Simulation summary

With optB86b-vdW, we obtain for a stack of α-In2Se3-type Ga2Se3 (fourfold side down), α-In2Se3-type Ga2Se3 (fourfold side up) and α-In2Se3-type Ga2Se3 (fourfold side down) (bottom to top) in AbBcA BcAaB AbBcA stacking (anion positions in capital letters, lowest atomic plane first) (remark: not checked against measurements) a valence band maximum relative to the vacuum above of -6.113 eV and a conduction band minimum relative to the vacuum above of -5.454 eV.
Calculations on a bilayer van der Waals heterostructure of HfSe<sub>2</sub> on ZrSe<sub>2</sub> with parallel AbC AbC stacking (stacking order: bottom → top, anions: uppercase, in-plane lattices: strained to match) with optB86b-vdW (remark: not checked against measurements) yield a valence band maximum relative to the vacuum above of -5.600 eV and a conduction band minimum relative to the vacuum above of -5.285 eV.
With rev-vdW-DF2 with spin-orbit coupling, we obtain for bilayer PtS<sub>2</sub> stacked AbC AcB with one layer rotated in plane by 180° (2 GPa out-of-plane compression, bottom-to-top site notation, anions capitalized) (remark: not checked against measurements) a valence band maximum relative to the vacuum above (at 0.23 of the way from Γ to K) of -5.809 eV, a share of the valence band maximum on layer 1 from the bottom of 56 %, a share of the valence band maximum on layer 2 from the bottom of 44 %, a conduction band minimum relative to the vacuum above (at 0.50 of the way from Γ to M) of -4.890 eV, a share of the conduction band minimum on layer 1 from the bottom of 36 % and a share of the conduction band minimum on layer 2 from the bottom of 64 %.
With HSE06 on r²SCAN+rVV10 geometries, we obtain for an antiparallel bilayer of GaS in AbbA BaaB stacking (sites lettered from the bottom, anions in capitals) (remark: not checked against measurements) a valence band maximum relative to the vacuum above (at 0.17 of the way from Γ to K) of -6.511 eV, a share of the valence band maximum on layer 1 from the bottom of 50 %, a share of the valence band maximum on layer 2 from the bottom of 50 %, a conduction band minimum relative to the vacuum above (at M) of -3.674 eV, a share of the conduction band minimum on layer 1 from the bottom of 50 % and a share of the conduction band minimum on layer 2 from the bottom of 50 %.
With LDA, we obtain for a 5-layer stack of MoS2 in AbA CaC AbA BaB AcA stacking (anion positions in capital letters, lowest atomic plane first) (remark: not checked against measurements) a valence band maximum relative to the vacuum above of -5.520 eV and a conduction band minimum relative to the vacuum above of -4.714 eV.
With LDA, we obtain for a two-layer vdW heterostructure stacked AbA BcB with WSe<sub>2</sub> beneath MoSSe (S-Mo-Se from the bottom) (stacking order: bottom → top, anions: uppercase, in-plane lattices: strained to match) (remark: not checked against measurements) a valence band maximum relative to the vacuum above of -4.727 eV and a conduction band minimum relative to the vacuum above of -3.948 eV.
Calculations on a heterobilayer of Bi<sub>2</sub>Se<sub>3</sub> stacked on polar α-In<sub>2</sub>Se<sub>3</sub> (1×1/1×1 stacking, polar layer strained to match, polarization pointing toward Bi<sub>2</sub>Se<sub>3</sub> on its tetrahedral side) with optB86b-vdW (remark: not checked against measurements) yield a valence band maximum relative to the vacuum above of -5.440 eV and a conduction band minimum relative to the vacuum above of -5.191 eV.
Calculations on a bilayer of α-In2Se3-type In2S3 (fourfold side up) on α-In2Se3-type In2S3 (fourfold side down) in AbBcA BcAaB stacking (anion positions in capital letters, lowest atomic plane first) with LDA (remark: not checked against measurements) yield a valence band maximum relative to the vacuum above of -5.430 eV and a conduction band minimum relative to the vacuum above of -4.619 eV.
With optB86b-vdW, we obtain for a 5-layer stack of BN in Ab Ca Ab Ba Ab stacking (anion positions in capital letters, lowest atomic plane first) (remark: not checked against measurements) a valence band maximum relative to the vacuum above of -5.911 eV and a conduction band minimum relative to the vacuum above of -1.751 eV.
With r²SCAN+rVV10, we obtain for 5-ML WS<sub>2</sub> with AbA/CaC/AcA/CaC/AbA interlayer registry (anion positions in capital letters, lowest atomic plane first) (remark: not checked against measurements) a valence band maximum relative to the vacuum above (at Γ) of -5.378 eV, a share of the valence band maximum on layer 1 from the bottom of 7 %, a share of the valence band maximum on layer 2 from the bottom of 26 %, a share of the valence band maximum on layer 3 from the bottom of 34 %, a share of the valence band maximum on layer 4 from the bottom of 26 % and a share of the valence band maximum on layer 5 from the bottom of 7 %.
Calculations on MoSe<sub>2</sub> (4 layers, stacked AbA BcB CaC AbA) (anion positions in capital letters, lowest atomic plane first) with optB86b-vdW (remark: not checked against measurements) yield a valence band maximum relative to the vacuum above of -5.268 eV and a conduction band minimum relative to the vacuum above of -4.317 eV.
With rev-vdW-DF2, we obtain for a parallel-aligned HfS<sub>2</sub> homobilayer with AbC/AbC registry (anion positions in capital letters, lowest atomic plane first) (remark: not checked against measurements) a valence band maximum relative to the vacuum above of -6.492 eV and a conduction band minimum relative to the vacuum above of -5.381 eV.
Calculations on AbA/BcB/CaC/AcA-stacked 4-layer WSe<sub>2</sub> (anion positions in capital letters, lowest atomic plane first) with rev-vdW-DF2 with spin-orbit coupling (remark: not checked against measurements) yield a valence band maximum relative to the vacuum above (at Γ) of -5.074 eV, a share of the valence band maximum on layer 1 from the bottom of 5 %, a share of the valence band maximum on layer 2 from the bottom of 31 %, a share of the valence band maximum on layer 3 from the bottom of 50 %, a share of the valence band maximum on layer 4 from the bottom of 15 % and a conduction band minimum relative to the vacuum above (at 0.56 of the way from Γ to K) of -4.137 eV.
Calculations on a parallel-aligned ZrSe<sub>2</sub> homobilayer with AbC/AbC registry (anion positions in capital letters, lowest atomic plane first) with rev-vdW-DF2 with spin-orbit coupling (remark: not checked against measurements) yield a valence band maximum relative to the vacuum above (at Γ) of -5.558 eV, a share of the valence band maximum on layer 1 from the bottom of 50 %, a share of the valence band maximum on layer 2 from the bottom of 50 %, a conduction band minimum relative to the vacuum above (at M) of -5.392 eV, a share of the conduction band minimum on layer 1 from the bottom of 50 % and a share of the conduction band minimum on layer 2 from the bottom of 50 %.
With rev-vdW-DF2 with spin-orbit coupling, we obtain for a bilayer of WSSe (S-W-Se from the bottom) on MoSSe (S-Mo-Se from the bottom) in AbA BcB stacking (stacking order: bottom → top, anions: uppercase, in-plane lattices: strained to match) (remark: not checked against measurements) a valence band maximum relative to the vacuum above (at Γ) of -4.700 eV, a share of the valence band maximum on layer 1 from the bottom of 69 %, a share of the valence band maximum on layer 2 from the bottom of 31 %, a conduction band minimum relative to the vacuum above (at 0.55 of the way from Γ to K) of -3.673 eV, a share of the conduction band minimum on layer 1 from the bottom of 17 % and a share of the conduction band minimum on layer 2 from the bottom of 83 %.
Calculations on a 4-layer stack of InSe in AbbA CaaC AccA CaaC stacking (anion positions in capital letters, lowest atomic plane first) with LDA (remark: not checked against measurements) yield a valence band maximum relative to the vacuum above of -5.575 eV and a conduction band minimum relative to the vacuum above of -4.862 eV.
With LDA, we obtain for an AbC BcA-stacked parallel SnS<sub>2</sub>-on-HfS<sub>2</sub> heterobilayer (stacking order: bottom → top, anions: uppercase, in-plane lattices: strained to match) (remark: not checked against measurements) a valence band maximum relative to the vacuum above of -6.541 eV and a conduction band minimum relative to the vacuum above of -5.592 eV.
With optB86b-vdW, we obtain for a parallel bilayer of PtSe2 in AbC AbC stacking (sites lettered from the bottom, anions in capitals) (remark: not checked against measurements) a valence band maximum relative to the vacuum above of -5.077 eV and a conduction band minimum relative to the vacuum above of -4.767 eV.
Calculations on a bilayer of α-In2Se3 (fourfold side down) in AbBcA BcCaB stacking (anion positions in capital letters, lowest atomic plane first) with HSE06 on r²SCAN+rVV10 geometries (remark: not checked against measurements; a layer's own planes slip at some shifts, so it may keep its form only by symmetry) yield a valence band maximum relative to the vacuum above (at 0.30 of the way from Γ to M) of -6.958 eV, a share of the valence band maximum on layer 1 from the bottom of 0.00 %, a share of the valence band maximum on layer 2 from the bottom of 100 %, a conduction band minimum relative to the vacuum above (at Γ) of -6.749 eV, a share of the conduction band minimum on layer 1 from the bottom of 94 % and a share of the conduction band minimum on layer 2 from the bottom of 6 %.
Calculations on an AbA-CbC-stacked bilayer of Janus WSSe (Se-W-S, bottom to top) on WSe<sub>2</sub> (stacking order: bottom → top, anions: uppercase, in-plane lattices: strained to match) with HSE06 on r²SCAN+rVV10 geometries (remark: not checked against measurements) yield a valence band maximum relative to the vacuum above (at Γ) of -6.072 eV, a share of the valence band maximum on layer 1 from the bottom of 18 %, a share of the valence band maximum on layer 2 from the bottom of 82 %, a conduction band minimum relative to the vacuum above (at K) of -4.188 eV, a share of the conduction band minimum on layer 1 from the bottom of 0.00 % and a share of the conduction band minimum on layer 2 from the bottom of 100 %.
With LDA, we obtain for a parallel bilayer of GaSe in AbbA BccB stacking (sites lettered from the bottom, anions in capitals) (remark: not checked against measurements) a valence band maximum relative to the vacuum above of -5.623 eV and a conduction band minimum relative to the vacuum above of -4.047 eV.
Calculations on an antiparallel bilayer of GaS on H-MoTe2 in AbA CbbC stacking (stacking order: bottom → top, anions: uppercase, in-plane lattices: strained to match) with HSE06 on r²SCAN+rVV10 geometries (remark: not checked against measurements) yield a valence band maximum relative to the vacuum above (at K) of -5.189 eV, a share of the valence band maximum on layer 1 from the bottom of 100 %, a share of the valence band maximum on layer 2 from the bottom of 0.00 %, a conduction band minimum relative to the vacuum above (at K) of -3.736 eV, a share of the conduction band minimum on layer 1 from the bottom of 100 % and a share of the conduction band minimum on layer 2 from the bottom of 0.00 %.
With rev-vdW-DF2, we obtain for the WSe<sub>2</sub>/H-MoSTe heterobilayer (AbA CbC stacking, Janus layer S–Mo–Te, all listed bottom to top) (stacking order: bottom → top, anions: uppercase, in-plane lattices: strained to match) (remark: not checked against measurements) a valence band maximum relative to the vacuum above of -3.883 eV and a conduction band minimum relative to the vacuum above of -3.529 eV.
With r²SCAN+rVV10, we obtain for a stack of WS2, MoS2 and WS2 (bottom to top) in AbA BcB AbA stacking (sites lettered from the bottom, anions in capitals, strained to a common lattice) (remark: not checked against measurements) a valence band maximum relative to the vacuum above (at Γ) of -5.461 eV, a share of the valence band maximum on layer 1 from the bottom of 24 %, a share of the valence band maximum on layer 2 from the bottom of 53 %, a share of the valence band maximum on layer 3 from the bottom of 24 %, a conduction band minimum relative to the vacuum above (at K) of -4.316 eV and a share of the conduction band minimum on layer 1 from the bottom of 0.00 %.